crystal	space group	system	theory	remark	result
amorphous Si40C44H60 (SiC:H, [H] = 42 at.%)	-	one Ne atom	rev-vdW-DF2 on r2SCAN+rVV10 geometries	not checked against measurements; the glass is a bond-switching model	energy of solution at the energetically preferred site (w.r.t. the free gas, negative means bound, median of 5 model cells) -0.04 eV
NiAs-type IrSn	P63/mmc	r2SCAN structure	PBEsol + Boltzmann transport with a constant mean free path	the same calculation in r2SCAN missed its lab check; a component's sign depends on the scattering that is assumed	low-field Hall coefficient R0 for H ∥ a at T = 295 K -0.855 ×10⁻¹⁰ m³/C; ordinary Hall coefficient R0 in the low-field limit (T = 295 K, H ∥ c, negative for electrons) -1.03 ×10⁻¹⁰ m³/C; directionally averaged low-field Hall coefficient R0 at T = 295 K -0.915 ×10⁻¹⁰ m³/C
Si2 Ti1	Cmcm	Ti_{i}	r2SCAN meta-GGA	not checked against measurements; its lowest form is Ti on Si's site plus Si interstitial; uses lower magnetic states in which it wasn't relaxed	effective E_f of the defect in stoichiometric material at 300 °C 5.86 eV; binding energy of the complex (positive if bound) for Ti on Si's site and Si interstitial 0.76 eV
Ba-doped tetragonal (P42/nmc) Hf0.5Zr0.5O2 with Ba on 3.12% of cation sites and compensating vacancies on 1.56% of O sites	-	clamped to the polar phase's (001) plane at +2% biaxial strain, in its own lowest orientation, one quasi-random Zr16Hf15BaO63 cell	DFT-LDA	not checked against measurements; the tetragonal cell is distorted, and is tetragonal only on average	⟨ε∞⟩ 5.25
β-Si3N4(0001) with a NH2 coverage of 6.0 nm⁻² and a NH coverage of 6.0 nm⁻²	-	etch step (*N)2(*NH)SiF + H2(g) → (*N)2SiHF···*NH2 (H2 adding across the Si-N back bond (to *NH)), 1.50 nm² cell	HSE06-D3(BJ)//r2SCAN+rVV10	r2SCAN+rVV10 missed its lab check on barriers	E(TS) − E(adsorbed state) 2.61 eV; ETS relative to the separated reactants 2.56 eV; reverse barrier 0.91 eV
amorphous oxide with a metal composition of In:Ga:Zn = 1:1:4	-	O atom (bonded to 2 In and 2 Zn; 3.27 Å from the defect) at an O vacancy (charge +2; the missing O was bonded to 2 In and 2 Zn; nearest metals Zn at 2.4 Å, In at 2.4 Å, In at 2.4 Å, Zn at 2.9 Å and Zn at 3.4 Å)	LAK on r2SCAN geometries	such values missed their lab check; a learned potential made the glass	electric quadrupole coupling constant C_Q of the O-17 nucleus -2.89 MHz
gas-phase addition of NH3 to MoOCl3 to form Mo(NH2)(OH)Cl3	-	-	transition-state theory with Eckart tunneling on ωB97M-V//ωB97X-D3(BJ)	not checked against measurements; may be far slower at low pressure; the pair may be trapped as a complex	log10(k∞/cm³ molecule⁻¹ s⁻¹) at 100 °C -28.2; log10(k∞/cm³ molecule⁻¹ s⁻¹) at 200 °C -25.4; log10(k∞/cm³ molecule⁻¹ s⁻¹) at 300 °C -23.4; log10(k∞/cm³ molecule⁻¹ s⁻¹) at 400 °C -22.0
amorphous InGaZnO4 with a low mass density of 5.24 g cm⁻³	-	O atom (bonded to 2 In, 1 Ga and 1 Zn; 2.74 Å from the defect) at an O vacancy (charge +2; the missing O was bonded to 1 In, 1 Ga and 1 Zn; nearest metals In at 2.2 Å, Zn at 2.7 Å, Ga at 2.8 Å, Zn at 3.0 Å and Zn at 3.2 Å)	HSE06 on r2SCAN geometries	such values missed their lab check; a learned potential made the glass	electric quadrupole coupling constant C_Q of the O-17 nucleus 3.54 MHz
cubic In2O3	-	As_{i}, in the lowest form on its migration path	HSE06 hybrid DFT	a rival form or path lies close; not checked against measurements	minimum principal component of the elastic dipole tensor, charge state +3, Fermi level at the valence band maximum (positive for expansion) 16.8 eV; second-largest principal value of the elastic dipole tensor Pij at q = +3 with the Fermi level at the valence band edge (positive sign for expansion) 16.8 eV; largest principal value of the elastic dipole tensor in charge state +3 with the Fermi level at the VBM (positive for lattice expansion) 29.1 eV
fluorinated m-HfO2(001) with 7.6 bridging F/nm²	-	surface Hf atom (bonded to 4 O and 2 F; 1.1 Å below the surface's top heavy atom; one of 4 alike)	r2SCAN+rVV10	one of several forms of this termination; the surface is metastable, as it has a lower form	min. Hf-O bond distance 1.92 Å; longest Hf–O bond length 2.16 Å; min. Hf-F bond distance 2.09 Å; longest Hf–F bond length 2.12 Å
the Σ99 (771)[1-10] symmetric tilt grain boundary in fcc Al	-	-	r2SCAN meta-GGA	this method missed its lab check	excess energy of the grain boundary per unit area 0.451 J/m^2; V_exc per unit area 0.27 Å
EtOH adsorbed on bare RuO2(110)	-	coverage 0.85 per nm², intact	vdW-DF2	the same calculation in r2SCAN+rVV10 missed its lab check	adsorption energy, negative when adsorption is favourable -1.45 eV
reactant complex of the gas-phase oxidative addition Ir(C2H4)Cp + HI → IrH(C2H4)CpI	-	singlet	ωB97X-D3(BJ)	-	interatomic distance R(I-H) for the bond cleaved during the reaction 1.63 Å; I–H Mayer BO (bond cleaved in the reaction) 0.93; iridium–iodine distance for the bond that the reaction forms 2.56 Å; Mayer bond order of the Ir–I bond formed in the reaction 0.64; iridium–hydrogen distance for the bond that the reaction forms 3.39 Å; Mayer bond order of the Ir–H bond formed in the reaction 0.02
amorphous Ga-Zn mixed oxide with a molar Ga-to-Zn ratio of 1:2	-	Zn atom (bonded to 3 O and 1 H; to 4 O without the defect; 1.76 Å from the defect) at interstitial H (charge -1; as H on metal; nearest metals Zn at 1.6 Å, Zn at 1.8 Å, Zn at 2.8 Å, Zn at 3.2 Å and Ga at 3.3 Å)	r2SCAN meta-GGA	not checked against measurements; a learned potential made the glass; usually not the lowest form at this charge; includes a lasting rearrangement of the glass; without the cell's charged background, about 0.2 eV higher per unit of positive charge; with the core hole its sign may differ	Zn 1s binding energy shift in the initial-state approximation, relative to the Zn mean in the pristine film 0.05 eV; initial-state Zn 1s core-level binding energy shift relative to the same atom in the defect-free structure 0.19 eV
P42/nmc ZrO2 containing 1.56% uncompensated V_O per O site	-	stress-free, Zr32O63 cell	r2SCAN+rVV10	-	mean net Bader charge of Zr 2.66 e; mean net Bader charge of O -1.35 e
gas-phase dissociative ionization e⁻ + Mo(EtCp)2 → Mo(EtCp) + EtCp⁺ + 2 e⁻	-	-	r2SCAN-D4//ωB97X-D3(BJ)	not checked against measurements; a ground state's spin is unsure	0 K thermochemical limit for the reaction 12.93 eV
gas-phase reaction e + GeHF2Cl → GeHFCl + F⁺ + 2e	-	-	ωB97M-V//ωB97X-D3(BJ)	not checked against measurements	0 K thermochemical limit for the reaction 22.77 eV
gas-phase reaction Co(CO)2(NO)(NH3) → Co(CO)(NO)(NH3) + CO	-	-	a collision-limit estimate on ωB97M-V//PBE0-D3(BJ)	not checked against measurements; the functionals disagree widely; spin-contaminated	upper limit of log10 k∞ (k∞ in s⁻¹) at 200 °C 7.3; upper limit of log10 k∞ (k∞ in s⁻¹) at 300 °C 9.1; upper limit of log10 k∞ (k∞ in s⁻¹) at 400 °C 10.4
wurtzite GaN	P63mc	O on N's site next to Sn on Ga's site, charge 0, atom: Sn with 3 N at 2.14 Å and 1 O at 2.70 Å, part of the defect	PBEsol ΔSCF on r2SCAN geometries	such values missed their lab check, which had only other elements	ΔEB(Sn 3d) relative to Sn_Ga (q = +1) -1.63 eV
gas-phase reaction TiMeCl3 → TiMeCl2 + Cl	-	-	a collision-limit estimate on ωB97M(2)//PBE0-D3(BJ)	not checked against measurements	upper limit of log10 k∞ (k∞ in s⁻¹) at 200 °C -27.9; upper limit of log10 k∞ (k∞ in s⁻¹) at 300 °C -20.1; upper limit of log10 k∞ (k∞ in s⁻¹) at 400 °C -14.5
the reaction SiHCl2* → SiHCl* + Cl* on Co/Si-terminated CoSi2(110)	-	-	optB88-vdW//rev-vdW-DF2	the same calculation in rev-vdW-DF2 missed its lab check	transition-state energy relative to the adsorbed reactant 0.28 eV
the reactant complex of the gas-phase reaction MoO2Br2 + Si(OH)3(Si(OH)3) → Mo(OSi(OH)3)2Br2	-	singlet; second reactant: a molecular model of an oxygen vacancy, which is an Si-Si bond; surface modeled: silica	PBE0-D3(BJ)//ωB97X-D3(BJ)	not checked against measurements	enthalpy at 298 K with respect to the infinitely separated reactants -44.4 kJ/mol
interstitial C near SiO2 on the (0001) and (000-1) faces of 4H-SiC	-	6.8 Å into the 4H-SiC from interface 1, the Si face, (0001), of 4H-SiC against SiO2, bonded to 1 C + 2 Si at charge +2, bonded to 1 C + 3 Si at charge -2, Fermi level at the VBM of 4H-SiC, against graphite	HSE06 hybrid DFT	one site in one model; a lower state of another sort isn't counted; not checked against measurements	ΔHf (q = +2) 3.94 eV
O on S's site in free-standing monolayer 2H-MoS2	-	-	dielectric-dependent range-separated hybrid r2SCAN	-	preferred charge state when the Fermi level lies at the middle of the band gap 0.00 e; only stable charge state q 0.00 e